Calculated properties

Cu2B2STeSe2 (C2) / DFT-PBEsol / harmonic mean of the directional hole effective masses: 0.257 m_0 / Voigt–Reuss–Hill shear modulus: 52.62 GPa / VRH-averaged elastic modulus E: 134.3 GPa / maximum zone-centre phonon frequency ω_max of the modelled cell: 610.4 cm⁻¹ / enthalpy of mixing ΔH_mix from the C2 end members Cu2B2SSe3 and Cu2B2STe3: 13.69 meV per atom / Hill-averaged Poisson ratio: 0.276
SnZn2Mg2GeO8 (No. 12) / DFT-PBEsol (remark: without LO-TO splitting) / ω_max(Γ): 659 cm⁻¹
Ga2In2P3Sb (No. 160), same cell size and shape as In2Ga2As3Sb / DFT-HSE06 / calculated Eg: 0.0 eV
rhombohedral potassium niobium oxide (No. 160) / HISS / calculated Eg: 4.5 eV
AlCuPt2 (No. 47) / DFT-PBEsol / mean atomic volume: 14 Å³/atom
Cu4Ca2Se3S (No. 8) / DFT-HSE06 / ρ: 5.187 g/cm³ / mean nearest-neighbour (NN) spacing: 2.527 angstrom / a-axis lattice constant: 15.18 angstrom / b-axis length: 4.069 angstrom / unit cell dimension c: 7.053 angstrom / β angle of the conventional unit cell: 117.5 °
V2Se (No. 129), same cell size and shape as V2Te / r2SCAN+D3(BJ) / lowest optical phonon frequency at Γ (imaginary shown as negative): -31.20 cm⁻¹
GaIn3P3As (No. 160) / HSEsol / calculated Eg: 0.9 eV
Pt3Ni2Au (P4/mmm), at 2.5 GPa / SevenNet-0 (machine-learned potential) / lowest optical phonon frequency at Γ (imaginary shown as negative): 35.80 cm⁻¹
Cu4CaP2 (No. 166) / MACE-MPA-0 (machine-learned potential) / lowest optical phonon frequency at Γ (imaginary shown as negative): 95.10 cm⁻¹
Co4Nb2Ta2SiGe3 (No. 121) / HLE17 (remark: doubtful) / harmonic mean of the directional hole effective masses: 0.546 m_0
HgMg2O3 (No. 63) / DFT-r2SCAN / E_f: -1.9 eV per atom
Ni3Zn2As (No. 166) / optB88-vdW / E_f: -0.1 eV per atom
InPtRhSc (No. 119) / DFT (LDA) / calculated Eg: 0.0 eV
BaSiP2O8 (C2/m), -2% uniaxial strain along [010] / DFT-r2SCAN / total energy per atom referenced to zero strain: 4.116 meV per atom / uniaxial stress σ (positive in tension): -5.264 GPa
MgCuAl (Imma), at 5 GPa / optB88-vdW / mean atomic volume: 15 Å³/atom